Computed values

compound & system & functional & remark & H passivation (binding) energy vs. interstitial H at 1.8 Å depth in amorphous Si$_3$N$_4$, E$_F$ − E$_V$ = E$_g$/2 in GaN, positive if bound [eV] & H binding energy (positive if bound) relative to interstitial H 1.8 Å into amorphous Si$_3$N$_4$, Fermi level at the CBM of GaN [eV] \\
\hline
N dangling bond (two Si back-bonds) carrying added H in the interface region of Si$_3$N$_4$ on polar GaN & 5.4 Å into the amorphous Si3N4 from interface 1, the Ga face, (0001), of GaN against Si3N4 & r2SCAN meta-GGA & one site in one model; a lower structure may be missing; not checked against measurements & 0.66 & 0.83 \\